First-principles data

Crystal & Space group & Case & Theory & Remark & Result \\
\hline
InNi$_{4}$Pd & F-43m & - & HSE & - & electronic density of states near the Fermi level (within about 0.4 eV) 0.584 states/eV per atom \\
(110) NNb$_{3}$Si surface & Cmcm & 12.5 Å film & HSE & doubtful: it includes the strain energy of another functional's geometry & specific surface energy 2.5 J m⁻² \\
Be$_{8}$O$_{7}$P & Cm & far pair & GGA-PBEsol & doubtful: the cell, or its vacuum, may be too small for this result & pair interaction energy E$_{int}$ (negative values indicate attraction) -1.636 eV \\
Ca6RhPt & P-31c & neutral Pt vacancy, 32-atom cell & MS-PBEl & - & electronic density of states near the Fermi level (within about 0.4 eV) 0.591 states/eV per atom \\
Ag$_{2}$Au$_{5}$Pd$_{2}$ & C2/m & - & GGA-PBEsol & without LO-TO splitting & highest phonon wavenumber at q = 0 (without LO–TO splitting) 175 1/cm \\
GeRhTe$_{3}$ & R-3 & 2D form, 1 layer & rMS-RPBEl & - & IP 4.7 eV \\
Ge$_{4}$MoV & Cmme & - & BEEF-vdW & - & calculated electronic band gap 0.0 eV \\
AgHfSc & - & (001)-oriented film, about 12 Å thick ({001} on the underlying tetragonal axes), with Y for the outermost Sc & DFT-LDA & - & calculated electronic band gap 0.0 eV \\